First-principles data

Formula, Space group, Functional, Result
monoclinic AlGa2InO6, C2/c, r²SCAN+rVV10, density 5.73 g/cm³; energy above competing phases 43 meV/atom; cohesive energy 5.31 eV/atom
Li24Nb7SbO32, R3m, HSE06, net magnetic moment 0.00 μB/atom